First-principles data

Compound & System & Theory & Remark & Result \\
\hline
OH-terminated amorphous InGaZnO$_{4}$ (6.9 OH nm⁻²) & reaction Mo(PhEt)2 → Mo(PhEt)* + PhEt (Mo(PhEt)2 = bis(ethylbenzene)molybdenum), 1.16 nm² of surface per supercell & rev-vdW-DF2//r2SCAN+rVV10 & r2SCAN+rVV10 missed its lab check on barriers; a lower path may exist; an electron probably moves on adsorption; crowded by its periodic images; one patch of a glass that a learned potential made; the slab has a lower form & E$_{TS}$ − E$_{IS}$, with the adsorbed state as initial state (IS) 1.52 eV \\
bare Ru(10-10) & reaction Ru(EtCp)2 → C14H17Ru* + H* (by C-H scission; Ru(EtCp)2 = bis(ethylcyclopentadienyl)ruthenium), 0.92 nm² cell & RPBE//r2SCAN+rVV10 & r2SCAN+rVV10 missed its lab check on barriers; crowded by its periodic images; its electronic state is in doubt; r2SCAN+rVV10's magnetism here may be an artefact; the adsorbed molecule has a nearly broken bond & E$_{TS}$ − E$_{IS}$, with the adsorbed state as initial state (IS) 0.25 eV \\
OH-terminated amorphous HfO$_{2}$ (6.7 OH nm⁻²) & reaction C3H4F3S* → C3H3F3 + S* + H* at a full inhibitor layer of CF3C2H4SH (bound by CF3C2H4SH + OH* → C3H4SF3* + H2O; 3.3 per nm²), 1.19 nm² of surface per supercell & HSE06-D3(BJ)//r2SCAN+rVV10 & r2SCAN+rVV10 missed its lab check on layers' densities and losses; one patch of a glass that a learned potential made & activation energy 2.06 eV; reaction energy to the adsorbed products 1.43 eV; reaction energy to the separated products 2.02 eV; desorption energy E$_{des}$ of the gas-phase product 0.59 eV \\
TiN(111) + 1 ML O (next-layer N sites) + 1/3 ML H (on O) & reaction Mo(C6H6)2 → Mo(C6H6)* + C6H6, 0.93 nm² of surface per supercell & RPBE//r2SCAN+rVV10 & r2SCAN+rVV10 missed its lab check on barriers; a lower path may exist; a structure isn't fully relaxed & E$_{TS}$ − E$_{IS}$, with the adsorbed state as initial state (IS) 2.15 eV; apparent activation energy relative to the separated reactants 2.28 eV \\
AlN(0001), with NH2 on three in four of the top Al atoms and NH3 on the rest, carrying the product of N-H* + MoO2(acac)2 → N-MoO(OH)(acac)2* & reaction MoO(OH)(acac)2* + H2 → MoHO(OH)(acac)* + Hacac, 1.00 nm² of surface per supercell & HSE06-D3(BJ)//r2SCAN+rVV10 & not checked against measurements; an unconfirmed saddle; the adsorbed and transition states count from slightly different forms of the surface; the polar slab has an unscreened field; the precursor's own reaction is doubtful; the saddle covers only part of the step & E$_{TS}$ − E$_{IS}$, with the adsorbed state as initial state (IS) 0.90 eV \\
Cu(111) (clean surface) & reaction Cu(dmap)2 → C10H23CuN2O2* + H* (by C-H scission; Cu(dmap)2 = bis(1-dimethylamino-2-propoxo)copper), 1.48 nm² of surface per supercell & optB88-vdW//r2SCAN+rVV10 & r2SCAN+rVV10 missed its lab check on barriers; a lower, reacted state exists & E$_{TS}$ − E$_{IS}$, with the adsorbed state as initial state (IS) 1.00 eV \\
a-Si$_{3}$N$_{4}$ with 4.3 NH$_{2}$/nm² and 4.3 NH/nm² & reaction N-H* + Ru(EtCp)2 → N-Ru(EtCp)* + EtCpH (Ru(EtCp)2 = bis(ethylcyclopentadienyl)ruthenium) at a full inhibitor layer of 1,2-ethanedithiol (bound by ethanedithiol + NH2* → C2H5S2* + NH3; 3.4 per nm²), 1.16 nm² of surface per supercell & ωB97M-V//r2SCAN+rVV10 & not checked against measurements; an unconfirmed saddle; crowded by its periodic images; its edge-sharing tetrahedra may be unusually reactive; one patch of a glass that a learned potential made; the reference layer relaxed to a lower form; the slab has a lower form & E$_{TS}$ − E$_{IS}$, with the adsorbed state as initial state (IS) 3.99 eV \\
OH-terminated amorphous Al$_{2}$O$_{3}$ (7.2 OH nm⁻²) & reaction C5H7O2* + H2O → Hacac + OH* at a full inhibitor layer of acetylacetone (enol) (bound by Hacac + OH* → C5H7O2* + H2O; 3.6 per nm²), 1.11 nm² of surface per supercell & optB88-vdW//r2SCAN+rVV10 & r2SCAN+rVV10 missed its lab check on layers' densities and losses; one patch of a glass that a learned potential made; the slab has a lower form; the top comes before the co-reactant splits & E$_{TS}$ − E$_{IS}$, with the adsorbed state as initial state (IS) 1.33 eV; apparent activation energy relative to the separated reactants 0.45 eV \\
Mo(110) (clean surface) & reaction [C8H17O3P]H* + MoCl5 → [C8H17O3P]MoCl4* + HCl at a full inhibitor layer of octylphosphonic acid (bound by OctPO3H2 → PC8H18O3* + ½ H2; 5.9 per nm²), less one molecule per cell,, 1.54 nm² of surface per supercell & rev-vdW-DF2//r2SCAN+rVV10 & not checked against measurements; a higher saddle may lie on the way; from a constrained structure, not a true saddle; the adsorbed precursor is ionized, so this holds only at about one per cell; the reference layer relaxed to a lower form & E$_{TS}$ − E$_{IS}$, with the adsorbed state as initial state (IS) 1.63 eV \\
Ge(100)-(2×1):H with one H per dimer atom & reaction MoO2Cl2 → MoO2Cl* + Cl*, 1.28 nm² of surface per supercell & HSE06-D3(BJ)//r2SCAN+rVV10 & r2SCAN+rVV10 missed its lab check on barriers; a lower path may exist & E$_{TS}$ − E$_{IS}$, with the adsorbed state as initial state (IS) 1.80 eV; apparent activation energy relative to the separated reactants 1.13 eV \\
amorphous MoO3 with 4.1 OH per nm² (a model of molybdenum's native oxide) & reaction C4H12NSi* + H2O → C4H13NOSi + H* at a full inhibitor layer of bis(dimethylamino)dimethylsilane (bound by SiMe2(NMe2)2 + H* → SiC4H12N* + C2H7N; 2.0 per nm²), 1.46 nm² cell & HSE06-D3(BJ)//r2SCAN+rVV10 & r2SCAN+rVV10 missed its lab check on layers' densities and losses; from a constrained structure, not a true saddle; one patch of a glass that a learned potential made & E$_{TS}$ − E$_{IS}$, with the adsorbed state as initial state (IS) 0.75 eV; apparent activation energy relative to the separated reactants -0.07 eV \\
Pt(111) (clean surface) & reaction Ru(EtCp)(NC4H4) → C11H12NRu* + H* (by C-H scission; Ru(EtCp)(NC4H4) = (ethylcyclopentadienyl)(pyrrolyl)ruthenium), 1.07 nm² of surface per supercell & optB88-vdW//r2SCAN+rVV10 & r2SCAN+rVV10 missed its lab check on barriers; a lower, reacted state exists; its electronic state is in doubt & E$_{TS}$ − E$_{IS}$, with the adsorbed state as initial state (IS) 0.38 eV \\
a-Ta$_{2}$O$_{5}$ (4.7 OH nm⁻²) bearing Ru(chd)(CO)$_{2}$* from Ru(chd)(CO)$_{3}$ → Ru(chd)(CO)$_{2}$* + CO & reaction Ru(chd)(CO)2* + H2 → Ru(chd)(CO)(H2)* + CO, 1.27 nm² of surface per supercell & optB88-vdW//r2SCAN+rVV10 & not checked against measurements; one patch of a glass that a learned potential made; the ligand could probably leave far faster unaided; the precursor's own reaction is doubtful; the slab has a lower form & E$_{TS}$ − E$_{IS}$, with the adsorbed state as initial state (IS) 1.67 eV; apparent activation energy relative to the separated reactants 1.56 eV \\
α-cristobalite SiO$_{2}$(101) at a coverage of 4.9 Cl nm⁻² & reaction Cl* + MoOCl4 → MoOCl5* (bound by one of its O in the place of that Cl), 1.63 nm² of surface per supercell & ωB97M-V//r2SCAN+rVV10 & r2SCAN+rVV10 missed its lab check on barriers & E$_{TS}$ − E$_{IS}$, with the adsorbed state as initial state (IS) 1.69 eV; apparent activation energy relative to the separated reactants 1.15 eV \\
W(110) (clean surface) & reaction C6H6N* + NH3 → aniline + NH2* at a full inhibitor layer of aniline (bound by aniline → C6H6N* + ½ H2; 2.7 per nm²), 1.48 nm² of surface per supercell & r2SCAN+rVV10 & this method missed its lab check on layers' densities and losses; includes a rearrangement of the surface & E$_{TS}$ − E$_{IS}$, with the adsorbed state as initial state (IS) 0.72 eV \\
Si$_{0.5}$Ge$_{0.5}$(100) carrying OH on the Si and H on the Ge of each dimer, alternately on either side of the row & reaction Mo(CO)6 → Mo(CO)5* + CO, 1.22 nm² of surface per supercell & optB88-vdW//r2SCAN+rVV10 & r2SCAN+rVV10 missed its lab check on barriers; one random arrangement of the alloy & E$_{TS}$ − E$_{IS}$, with the adsorbed state as initial state (IS) 1.23 eV; apparent activation energy relative to the separated reactants 0.53 eV \\
Si(100)-(2×1), with one OH and one H on each dimer, and every OH on the same side of the row & reaction O-H* + MoCl5 → O-MoCl4* + HCl at a full inhibitor layer of (dimethylamino)trimethylsilane (bound by SiMe3(NMe2) + H* → SiC3H9* + C2H7N; 3.4 per nm²), less one molecule per cell,, 1.18 nm² cell & HSE06-D3(BJ)//r2SCAN+rVV10 & not checked against measurements; an electron may have moved between the precursor and the surface; its electronic state is in doubt & E$_{TS}$ − E$_{IS}$, with the adsorbed state as initial state (IS) 1.46 eV \\
wurtzite-type CoO(0001) surface with a bridging OH coverage of 5.7 nm⁻² (model of the native oxide of Co) & reaction Ru(cymene)(chd) → Ru(cymene)* + chd (Ru(cymene)(chd) = (1,3-cyclohexadiene)(p-cymene)ruthenium), 1.40 nm² of surface per supercell & optB88-vdW//r2SCAN+rVV10 & r2SCAN+rVV10 missed its lab check on barriers; a higher saddle may lie on the way; a lower path may exist; the saddle covers only part of the step; this method nearly closes the oxide's gap & E$_{TS}$ − E$_{IS}$, with the adsorbed state as initial state (IS) 1.69 eV; apparent activation energy relative to the separated reactants 0.38 eV \\
amorphous WO$_{3}$, OH coverage 4.1 nm⁻² (native WOx model) & reaction C6H11O* + H2 → C6H12O + H* at a full inhibitor layer of 3-hexyne (bound by hexyne + H* → C6H11*; 2.7 per nm²), 1.46 nm² of surface per supercell & r2SCAN+rVV10 & this method missed its lab check on layers' densities and losses; one patch of a glass that a learned potential made & E$_{TS}$ − E$_{IS}$, with the adsorbed state as initial state (IS) 2.32 eV; apparent activation energy relative to the separated reactants 2.26 eV; ΔE$_{rxn}$ (separated reactants → adsorbed products) 1.16 eV; reaction energy to the fully separated products, referenced to the separated reactants 1.61 eV; desorption energy E$_{des}$ of the gas-phase product 0.45 eV \\
bare Rh(111) & reaction MoOCl4 → MoCl4* + O*, 0.99 nm² cell & RPBE//r2SCAN+rVV10 & r2SCAN+rVV10 missed its lab check on barriers; a lower path may exist; a lower, reacted state exists; its electronic state is in doubt; r2SCAN+rVV10's magnetism here may be an artefact & E$_{TS}$ − E$_{IS}$, with the adsorbed state as initial state (IS) 0.78 eV \\